| compound | case | theory | remark | Q_Bader of Ru (ground state) [e] | Bader atomic charge q(Ru) in the core-hole final state, hole charge counted [e] |
|---|---|---|---|---|---|
| clean Ru(0001) | surface Ru atom (bonded to 9 Ru, and to C and W of the adsorbate; level with the adsorbate-free surface's top heavy atom) beside intact adsorbed W(CO)6, θ = 0.99 nm⁻² | r²SCAN on r²SCAN+rVV10 geometries | at best metastable, as a reacted form is lower | -0.04 | -0.34 |